Simulation summary

PaNi3 (P63/mmc) was studied in r2SCAN meta-GGA, where its atomic volume equals 14 Å^3/atom.
Within HSE06+D3, trigonal MoWSe2S2 (P-3m1, #164) is found to have a magnetic moment per atom of 0.0 μB/atom.
rhombohedral YPrTe2 (R-3m, #166) was studied in r2SCAN+rVV10 (remark: 4f moments left out), where its magnetic moment per atom equals 0.0 μB/atom.
Within r2SCAN+rVV10, cubic MgBi2Te4 (Fd-3m, #227) is found to have a theoretical band-gap energy of 1.4 eV.
Within the Bethe-Salpeter equation (on r2SCAN's bands), monoclinic In4SnP4F24Cl2 (C2, #5) (gap: G0W0) is found to have an E_b^BSE (lowest singlet exciton) of 1.776 eV, an energy difference ΔE between the first non-dark singlet state and the lowest singlet state of 78 meV and an energy of the lowest singlet exciton relative to the lowest triplet of 1147.6 meV.
LiCo4FeO8 (F-43m) was studied in r2SCAN+U, where its shear modulus G equals 86 GPa and its Young's modulus E equals 226 GPa.
half-Heusler PbPtZr was studied in HSE06 hybrid DFT, where its theoretical band-gap energy equals 1.1 eV.
Within r2SCAN+U, hexagonal Ti2ZrO3 (P-62m, #189) is found to have a magnetic moment per atom of 0.0 μB/atom.
Within r2SCAN meta-GGA, the (122) face of orthorhombic Ta3CaON5 (Ama2, #40) (remark: may be polar) is found to have a surface formation energy of 1.6 J m⁻².
tetragonal CdCu2O4 (I41/a, #88) was studied in r2SCAN+U, where its atomic volume equals 11 Å^3/atom.
Within HSE06 hybrid DFT, orthorhombic HgSmCsTe3 (Cmcm, #63) (remark: 4f levels left out) is found to have a theoretical direct gap E_g^dir of 1.71 eV and a theoretical SOC-corrected band gap of 1.48 eV.
Within r2SCAN+rVV10, tetragonal Au2BaS2 (I41/amd, #141) is found to have a shear modulus G of 11 GPa and a Young's modulus E of 30 GPa.
orthorhombic As2Te3 (arsenic telluride) (Pnn2, #34) (temperature: 300, bands: hse06, carriers: holes, doping: 19) was studied in AMSET without the carriers' screening of phonons (r2SCAN's bands fitted to HSE06's, without spin-orbit coupling), where its hole POP scattering rate at 300 K (undoped crystal) equals 26.6 per ps and its Seebeck coefficient calculated with AMSET at 300 K and a hole concentration of 10¹⁹ cm⁻³ equals 362 uV/K.
hexagonal AlGaSi2As2 (P63mc, #186) was studied in HSE06 with spin-orbit coupling where it matters, over all directions, where its CBM effective mass equals 0.36 m₀.
tetragonal BiTlMg (P4/nmm, #129) was studied in r2SCAN+rVV10, where its atomic volume equals 30 Å^3/atom.
Ca6ZrO8 (Fm-3m) was studied in Boltzmann equation in r2SCAN, where its off-diagonal share of the lattice thermal conductivity at 300 K from r2SCAN Boltzmann transport equals 5.56 %, its anisotropy factor κ_lat(max)/κ_lat(min) at T = 300 K from the BTE with the r2SCAN meta-GGA equals 1.00, its minimum over directions of the lattice thermal conductivity κ_l at 300 K from r2SCAN Boltzmann transport equals 7.47 W m⁻¹ K⁻¹, its mean ratio of phonon line width to phonon frequency at 300 K (DFT-BTE, r2SCAN) equals 1.94 % and its isotropic average of the lattice thermal conductivity tensor at 300 K (Boltzmann transport, r2SCAN meta-GGA) equals 7.47 W m⁻¹ K⁻¹.
Within r2SCAN meta-GGA, corundum iridium(III) oxide (without spin polarization) is found to have a ΔE_f of -0.5 eV per atom.
Within r2SCAN meta-GGA, the (101) face of tetragonal Al2SiTe (I-42d, #122) (remark: may be polar) is found to have a surface formation energy of 0.8 J m⁻².
orthorhombic ScSbO4 (Cmmm, #65) was studied in r2SCAN, quasi-harmonic to first order, where its Grüneisen γ (300 K, r²SCAN) equals 0.88, its (∂P/∂T)_V at 300 K (r2SCAN) equals 2.24 MPa/K, its α_a (300 K, r2SCAN) equals 6.2 ppm/K, its α_b (300 K, r2SCAN) equals 0.5 ppm/K and its c-axis CTE at 300 K (r2SCAN) equals 5.7 ppm/K.
Within DFT-LDA, the (130) face of monoclinic Mo3C2 (C2/m, #12) is found to have a surface formation energy of 2.8 J m⁻².
orthorhombic Ra2GeO4 (Pnma, #62) was studied in r2SCAN meta-GGA, where its ΔE_f equals -2.6 eV per atom.
Within r2SCAN meta-GGA, rhombohedral Hf3SiC4 (R3m, #160) is found to have a D_calc of 10.35 g cm⁻³, a formation energy with respect to competing phases of 290 meV/atom, an atomisation energy per atom of 7.41 eV per atom and a Fermi-level density of states of 0.03 per eV per atom.
Within r2SCAN meta-GGA, tetragonal strontium tungstate is found to have a K_0 of 73 GPa. Experimentally, it has a bulk modulus of 64 GPa.
The (001) face of orthorhombic Cd3Ag (Pmmn, #59) was studied in r2SCAN meta-GGA, where its work function equals 4.0 eV.
Within Boltzmann equation in PET-MAD, on a structure that the potential relaxed and DFT didn't, orthorhombic Al2O3 (alumina) (Cmc21, #36) (temperature: 300, grain: 20) is found to have a directionally averaged lattice contribution to the thermal conductivity at 300 K (MLFF + BTE) of 25.43 W m⁻¹ K⁻¹, a highest principal lattice thermal conductivity at 300 K from the Peierls–Boltzmann equation with a machine-learned force field of 28.53 W m⁻¹ K⁻¹, a MLIP-BTE phonon thermal conductivity at 300 K, minimised over all directions of 20.21 W m⁻¹ K⁻¹, a MLIP-based Boltzmann-transport lattice thermal conductivity anisotropy (highest/lowest direction) at 300 K of 1.41, a κ_L,avg (300 K, isotopically pure, BTE, MLIP) of 25.47 W m⁻¹ K⁻¹ and a phonon ⟨Γ/ω⟩ at 300 K (MLIP, BTE) of 0.82 %. Measurements on Al2O3 (α, R-3c) find a thermal conductivity of 35 W/(m K) (ceramic, 273 K).
Within r2SCAN meta-GGA, Al4SiO8 (P-4m2) is found to have a D_calc of 3.78 g cm⁻³, a formation energy with respect to competing phases of 60 meV/atom and an atomisation energy per atom of 6.40 eV per atom. As measured, Al4SiO8 (mullite) has a density of 3.05 g/cm³ (white fused mullite, 75.6% Al2O3).
cubic Ga4Ru (Im-3m, #229) was studied in r2SCAN+rVV10, where its atomic volume equals 18 Å^3/atom.
The (100) face of tetragonal BiSnCs (P-4m2, #115) was studied in r2SCAN meta-GGA, where its surface formation energy equals 0.2 J m⁻².
cubic WTeI (F-43m, #216) was studied in HSE06 hybrid DFT, where its theoretical band-gap energy equals 1.6 eV.
Within r2SCAN meta-GGA, monoclinic TaTlO3 (P21/c, #14) is found to have a D_calc of 8.69 g cm⁻³, a formation energy with respect to competing phases of 16 meV/atom and an atomisation energy per atom of 6.15 eV per atom.
Within r2SCAN meta-GGA, tetragonal NiDySb2 (P4/nmm, #129) is found to have an atomic volume of 22 Å^3/atom.
rhombohedral Sb2Te3 (R-3m) was studied in r2SCAN+rVV10, where its lattice thermal conductivity along the a axis at 300 K from the Boltzmann transport equation with r2SCAN equals 2.05 W m⁻¹ K⁻¹, its lattice thermal conductivity along the b axis at 300 K (BTE, r2SCAN) equals 2.05 W m⁻¹ K⁻¹, its κ_L along c at 300 K (r2SCAN-BTE) equals 0.72 W m⁻¹ K⁻¹, its Λ at κ_cum/κ_L = 0.5 (r2SCAN phonon BTE, 300 K) equals 15.1 nm, its directionally averaged lattice thermal conductivity κ_l at 300 K for a monoisotopic composition (Peierls–Boltzmann equation, r2SCAN) equals 1.61 W m⁻¹ K⁻¹ and its 4ph scattering rate Γ_4ph normalised by the total rate for heat-carrying modes at 300 K (BTE with r2SCAN force constants) equals 9.3 %. In experiments on Sb2Te3 (R-3m), the thermal conductivity is 4 W/(m K) (in the basal plane, bulk, approximate) and the thermal conductivity is 1 W/(m K) (along c, bulk, approximate).